First-principles data

Task: estimate the DFT-HSE06 result for a Ga DB backed by three N atoms near the GaN(0001)/Al$_2$SiO$_5$ interface (0.9 Å into the GaN from interface 1, the Ga face, (0001), of GaN against Al2SiO5, total charge 0, reaction: among the atoms of Ga• + H2, a step that breaks H-H and forms Ga-H) (remark: one path at one site in one model; a more direct path may be much lower; not checked against measurements).
Answer: energy of the transition state relative to the neutral dangling bond alone and H2 in the gas 1.70 eV